Calculated properties

When Sn substituting for Ga complexed with Li substituting for Ga in monoclinic gallium(III) oxide (charge +1, spin 1, on the Ga site with 4 O at a mean 1.84 Å and the Ga site with 6 O at a mean 2.00 Å, about Cs symmetry, nucleus: Li with 4 O at 1.83 to 1.93 Å, part of the defect, 1.93 Å from the atom with the most spin) is calculated with HSE06, the principal ⁷Li hyperfine value (smallest in size) is -0.98 MHz, the principal ⁷Li hyperfine value (middle in size) is -3.45 MHz and the principal ⁷Li hyperfine value (largest in size) is -5.99 MHz.